First-principles data

We ran HSE06 on hafnium oxydifluoride [#123] and found that its formation enthalpy is -3.7 eV per atom.
We ran r2SCAN+rVV10 on SnBa2I6 [#157] and found that its mean atomic volume is 39 Å³ per atom.
We ran r2SCAN+D4 on Hg2SCN [#8] and found that its mean atomic volume is 22 Å³ per atom.
We ran r²SCAN on InNi2Sc2 [#127] and found that its formation enthalpy is -0.5 eV per atom.
We ran r²SCAN on InHgBa [#44] and found that its formation enthalpy is -0.6 eV per atom.
We ran r2SCAN+rVV10 with independent particles and HSE06's gap, where absorption reaches 1 per μm on Be4SbI5 [Pmm2] (remark: 1.41 eV above the gap) and found that its absorption onset (α = 1 μm⁻¹) is 3.71 eV.
We ran r²SCAN on LuRu2Sb [Fm-3m] and found that its formation enthalpy is -0.5 eV per atom.
We ran a calculation of effective masses (r2SCAN on HSE06+D3's structure, without spin-orbit coupling) on BeLiAs [#62] and found that its smallest principal effective mass of holes is 0.23 m_e, its hole effective mass in the heaviest direction is 2.62 m_e, its energy separation to the next band at the valence band maximum is 0.05 eV, its smallest vertical gap to the next band up among states near the conduction band edge is 0.00 eV, its minimum energy spacing between the highest and second-highest valence bands near the band edge is 0.01 eV and its direction-averaged effective mass of electrons or holes, whichever is heavier (r2SCAN) is 0.51 m_e.